Simulation summary

Calculations on the gas-phase reaction AlCl3 + NH3 → AlCl2(NH2) + HCl with PBE0-D3(BJ) (remark: not checked against measurements) yield a ΔH_rxn at 298 K of 52.4 kJ mol⁻¹ and a ΔrS(298 K, 1 bar) of 4 J/(mol K).
Calculations on an O atom (bonded to 1 In, 1 Ga and 1 Zn at 1.79 to 2.10 Å) in InGaZnO4 (amorphous, quench rate = 3 K/ps) (defect-free, quenched sample 3) with r2SCAN with semicore states (remark: such values missed their lab check; a learned potential made the glass) yield a ¹⁷O C_Q of 4.70 MHz.
With ωB97M-V/C-PCM//B3LYP-D4, we obtain for the Si–N bond-breaking reaction between HF and Si(NH2)3-NHSiF3 (silicon nitride in the cluster approximation) under aqueous conditions (3 further explicit waters, etchant at 1 mol/L, associative path) (remark: this method missed its lab check) a Gibbs free energy of association of the separated reactants into the reactant complex at 25 °C of 15.0 kJ mol⁻¹, a free energy of the Si–F bond-forming transition state TS1 relative to the isolated reactants at 25 °C of 28.1 kJ mol⁻¹, a ΔG for forming the first intermediate, an adduct, from the separate reactants at 25 °C of -47.1 kJ mol⁻¹, a ΔG(IM2) relative to isolated reactants (adduct, T = 25 °C) of -6.6 kJ mol⁻¹, a third transition-state free energy at 25 °C for silicon–oxygen bond formation with hydrogen transfer, referenced to infinitely separated reactants of 38.1 kJ mol⁻¹ and a Gibbs free energy of the third intermediate (adduct) relative to the separated reactants at 25 °C of -54.8 kJ mol⁻¹.
Calculations on thermal ALD growth of Ru on Ru(0001) with Ru(cod)(CO)3 in the first half-cycle and H2 in the second (doses: 10 Pa for 2 s then 100 Pa for 10 s, with 5 s purges, cod: 1,5-cyclooctadiene) with a mean-field microkinetic model on optB88-vdW//rev-vdW-DF2 (worse than guessing on published processes) (remark: this model missed its lab check; the model has no sink for the precursor's carbon, so any that stays limits growth; no growth of Ru, with solid C favoured; that may be false, as this functional puts deposition too far uphill) yield a net growth per cycle (GPC) of Ru at 200 °C of 0.00 atoms/nm² and a net growth per cycle (GPC) of Ru at 300 °C of 0.00 atoms/nm².
With HSE06 on r2SCAN geometries, we obtain for an O atom (bonded to 2 In and 2 Zn; 3.71 Å from the defect) at an O vacancy holding two H (charge +2; as one H on metal and a hydroxyl; the missing O was bonded to 1 In and 3 Zn; nearest metals Zn at 2.0 Å, Zn at 2.0 Å, In at 2.1 Å, Zn at 2.4 Å and Zn at 3.6 Å) in amorphous multicomponent oxide with In, Ga and Zn cations in a mole ratio of 1:1:2 (remark: such values missed their lab check; a learned potential made the glass) a ¹⁷O C_Q of -3.35 MHz.
With r2SCAN-D4//ωB97X-D3(BJ), we obtain for the gas-phase EI fragmentation pathway GeCl2I + e⁻ → GeCl2 + I⁺ + 2e⁻ (remark: not checked against measurements) a thermochemical threshold at 0 K of 11.37 eV.
Calculations on polar orthorhombic (Pca21) HfO2 with Al on 6.25% of the cation sites, compensating vacancies on 1.56% of the O sites and uncompensated vacancies on 1.56% of the O sites (stress-free, one quasi-random Hf30Al2O62 cell) with HSE06 (remark: not checked against measurements) yield a direction-averaged clamped-strain static permittivity of 21.8, a mean optical dielectric constant of 4.48, a κ along the long axis a (static, fixed strain) of 18.8, a static dielectric constant along b at fixed strain of 22.7 and a clamped static relative permittivity along the polar axis c of 23.8.
With rev-vdW-DF2, we obtain for the In_Nb defect 2.2 Å below the Nb(110) surface a perpendicular height of indium measured from the outermost atoms of the clean surface of -2.25 angstrom, an In displacement from the ideal lattice site of 0.01 angstrom, a r(In–nearest Nb) of 2.90 angstrom, an In Bader charge of -0.50 e and a largest shift in a host atom's position of 0.13 angstrom.
Calculations on HI adsorbed on Al-terminated γ-TiAl(110) with r2SCAN+rVV10//rev-vdW-DF2 (remark: the same calculation in rev-vdW-DF2 missed its lab check on binding energies; the slab's lower magnetic state isn't used) yield an adsorption free energy in the harmonic approximation at 200 °C and 10 Pa of 0.76 eV, an adsorption free energy in the harmonic approximation at 300 °C and 10 Pa of 0.97 eV and an adsorption free energy in the harmonic approximation at 400 °C and 10 Pa of 1.18 eV.
With r2SCAN-D4//ωB97X-D3(BJ), we obtain for the gas-phase ion-pair formation e⁻ + HfCp(OH)3 → HfCp(OH)2⁺ + OH⁻ + e⁻ (remark: not checked against measurements) a thermochemical threshold at 0 K of 9.58 eV.
With rev-vdW-DF2, we obtain for the band of the bend of OH bonded to Si (the 3rd highest in wavenumber of 3 such; one mode per cell) at the reacting site after the step O-SiH2I* + H2O → O-SiH2(OH)* + HI (earlier: SiH2I2 binds at O-H and loses I as HI) on Q³ α-cristobalite SiO2(101) surface (4.9 SiOH nm⁻²) (1.6 nm² cell) (remark: not checked against measurements; the product may have lower forms) an infrared intensity per cell for polarization perpendicular to the surface of 0.2 km/mol.
With rev-vdW-DF2 on r2SCAN+rVV10 geometries, we obtain for Ag single atom on a free-standing 1H-WS2 monolayer with a single O-for-S substitution in the top S layer (remark: the same calculation in r2SCAN+rVV10 missed its lab check) an E_ads at the most favorable site, referenced to the isolated atom, positive for binding of 0.58 eV, a penetration transition-state energy vs. free atom of 6.66 eV, an energy at the most stable site relative to an adatom on the pristine sheet of 0.00 eV and an energy difference between the penetration transition state and an adatom on the pristine sheet, positive if the transition state is higher of 7.24 eV.
Calculations on the reaction O-H* + Hf(NMe2)4 → O-Hf(NMe2)3* + HNMe2 (first ligand exchange) on hydroxylated (-111) surface of monoclinic ZrO2, bearing 4.5 bridging OH groups per square nanometre (1.33 nm² cell) with RPBE//r2SCAN+rVV10 (remark: r2SCAN+rVV10 missed its lab check on barriers) yield a ΔE‡ (from the adsorbed state) of 0.27 eV, a transition-state energy relative to the separated reactants of 1.09 eV, a reverse barrier from the adsorbed products of 0.72 eV and an overall activation energy, largest rise from any state to a later one, with desorption included of 1.09 eV.
Calculations on a two-atom system of uncharged P and Tc in free space (lowest electronic state found, relative to the separate atoms) with scalar-relativistic PBE0 (remark: not checked against measurements) yield a two-body interaction energy at 1.8 Å separation of -1.850 eV and a two-body interaction energy at 2 Å separation of -3.070 eV.
Calculations on HBr adsorbed on Mo(110) with an N precoverage of 8.0 nm⁻² (1.12 nm² cell) with RPBE//rev-vdW-DF2 (remark: the same calculation in rev-vdW-DF2 missed its lab check on clean surfaces; it binds differently on the clean surface) yield a change in adsorption energy relative to the clean surface (positive = weaker binding) of 0.10 eV.
Calculations on an inhibitor layer of benzotriazole (bound by benzotriazole → C6H4N3* + ½ H2) on bare Cu(111) (1.48 nm² cell) with optB88-vdW//r2SCAN+rVV10 (remark: r2SCAN+rVV10 missed its lab check on layers' densities and losses) yield a coverage at saturation, defined by site exhaustion or by further molecules gaining over 0.7 eV less than the first of 4.7 molecules per nm².